{"compound": "ordered Sn₀.₅Si₀.₅O₂", "space_group": "I4̄", "method": "PBE+D3", "computed electronic band gap [eV]": 3.20}